DFT results

Compound	Method	Valence band offset (film relative to the substrate) [eV]
orthorhombic TlI(010) with a rhombohedral ZnTiO3(0001) overlayer	r2SCAN+rVV10 with HSE06 band edges	-1.99